First-principles data

## NiSi2 (Fm-3m), random distribution of F on the Si sublattice, 12.1 per 100 lattice sites, or 18% of the Si sites
DFT (PBEsol) results
remark: the lattice partly rebuilt itself on relaxing; not fully relaxed
density: 4.69 g/cm³
volume change from the perfect crystal with as many sites (uncertain by 0.5 points or more): 0.8 %

## solid Lu(C11H24N3)(C5H5)2 (C11H24N3 has SMILES CC(C)[N-]C(=NC(C)(C)C)NC(C)C), molecular crystal, space group Pbca, 8 formula units per primitive cell, hypothetical packing copied from the Yb analogue
rev-vdW-DF2 results
density: 1.615 g/cm³
shortest lattice constant: 10.796 Å
middle lattice constant: 14.815 Å
longest lattice constant: 25.892 Å

## monoclinic (P21/c) HfO2 with Ho on 6.25% of the cation sites and compensating vacancies on 1.56% of the O sites, stress-free, one quasi-random Hf30Ho2O63 cell
r2SCAN+rVV10 results
density: 9.997 g/cm³
effective polar phonon frequency: 342 cm-1

## Pca2₁ Hf0.5Zr0.5O2 with 12.5% Ti on the cation sites, (111) film at -2% biaxial strain, one quasi-random Hf14Zr14Ti4O64 cell
r2SCAN+rVV10 results
density: 8.065 g/cm³
effective polar phonon frequency: 310 cm-1

## solid FeTi2(OiPr)9Cl, molecular crystal, space group P-1, 2 formula units per primitive cell, an ordered model of a disordered crystal
rev-vdW-DF2 results
density: 1.306 g/cm³

## Ho-substituted m-phase ZrO2 (P21/c) with a Ho cation fraction of 6.25% and a compensating O-vacancy fraction of 1.56%, stress-free, one quasi-random Zr30Ho2O63 cell
r2SCAN+rVV10 results
density: 5.952 g/cm³
effective polar phonon frequency: 345 cm-1

## Y,H-codoped t-ZrO2 (P42/nmc) with 6.25% Y on the cation sublattice and 3.12% H on the anion sublattice, stress-free, one quasi-random Zr30Y2O62H2 cell
r2SCAN+rVV10 results
density: 6.011 g/cm³
effective polar phonon frequency: 223 cm-1